Computed values

Q: What does DFT-PBEsol give for a neutral Si-on-Ge antisite (site 2 of 6) in Ge11Si in P1 (36-atom cell)?
A: The calculated highest occupied to lowest unoccupied eigenvalue gap is 0.116 eV.

Task: estimate the DFT-HSE06 result for a CuSr2P2O8(001) slab in C2/m (12.6 Å film) (remark: not the ground state).
Answer: maximum local spin moment 0.767 Bohr magnetons

Q: What does DFT (LDA) give for Sn2CdTeS2 in Cmcm?
A: The mean atomic volume is 24.7 A^3/atom.

Q: What does DFT-PBEsol give for CaLa4Zn5 in P4/mmm (remark: without LO-TO splitting)?
A: The highest Γ-point phonon frequency is 171 cm^-1.

Task: estimate the DFT-r2SCAN result for a WTaC2(11-20) slab in P-6m2 (5.9 Å film).
Answer: surface formation energy 3.31 J/m²

Q: What does DFT-r2SCAN give for Cu5NiCo6 in Pm?
A: The N(E) within ~0.4 eV of EF is 0.706 states/eV per atom, the electron spin polarization in an energy window around EF is -59.83 % and the maximum local spin moment is 1.995 Bohr magnetons.

Q: What does DFT-PBEsol give for a TaGaO4(100) slab in C2/m (6.0 Å film)?
A: The ionisation energy is 4.62 eV.

Task: estimate the DFT-PBEsol result for Co-site Ni in Heusler AlCo2Ta (1 in 16).
Answer: substitution energy 0.15 eV

Q: What does PBEsol+SOC give for M-type GdTaO4 in C2/c?
A: The calculated VBM–CBM gap is 3.29 eV.

Q: What does DFT-r2SCAN give for Te-site I (site 1 of 2) in Ca5SrTe6 in C2/m (1 in 18)?
A: The calculated largest gap near EF is 2.042 eV and the calculated highest occupied to lowest unoccupied eigenvalue gap is 0.000 eV.

Q: What does DFT-HSE06 give for Ga4AlBN4Bi2 in Cm (remark: doubtful: it includes the strain energy of another functional's geometry)?
A: The heat of formation is 0.05 eV atom⁻¹.

Task: estimate the HSEsol result for Ta-site Sb in Ta2O5 in Pmmn (6.25% Sb).
Answer: calculated largest gap near EF 3.697 eV and calculated highest occupied to lowest unoccupied eigenvalue gap 3.697 eV
Measurements on undoped Ta2O5 (phase not stated) find a band gap of 4.1 eV (approximate value).

Q: What does DFT-r2SCAN give for a neutral vanadium-on-Au antisite in AuMoV2 in P4/mmm (32-atom cell)?
A: The N(E) within ~0.4 eV of EF is 1.023 states/eV per atom.

Task: estimate the PET-OMat-S (machine-learned potential) result for a Ru2CaC2(100) slab in I4/mmm (7.5 Å film).
Answer: surface formation energy 1.23 J/m²

Q: What does DFT-PBEsol give for a (10-10) film of Sn2ZnHf6 (about 13 Å thick (on the ordered crystal's own axes), with In for the outermost Sn)?
A: The workfunction is 4.04 eV.

Task: estimate the DFT-HSE06 result for the (100) surface of β-PtO2 in Pnnm (11.2 Å film) (remark: doubtful: it includes the strain energy of another functional's geometry).
Answer: surface formation energy 2.14 J/m²